DFT results

Task: estimate the PBE result for In4Al4As7Sb (Pm, No. 6) (+1% biaxial strain in the (001) plane).
Answer: energy relative to the unstrained cell 1.395 meV/atom and mean in-plane stress, positive in tension 0.811 GPa

Task: estimate the PET-OMat-S (machine-learned potential) result for ZrTiSi2 (Pmn21, No. 31) (+2% biaxial strain in the (010) plane).
Answer: energy relative to the unstrained cell 10.22 meV/atom and mean in-plane stress, positive in tension 5.038 GPa